DFT results

InGa$_3$Sb$_4$ in P-43m / LDA / enthalpy of mixing ΔH$_{mix}$ from the F-43m end members InSb and GaSb: 13.30 meV/atom
CuAu-ordered InGaSb$_2$ in P-4m2 / HSE06+D3(BJ) (remark: doubtful: it includes the strain energy of another functional's geometry) / enthalpy of mixing ΔH$_{mix}$ from the F-43m end members InSb and GaSb: 16.69 meV/atom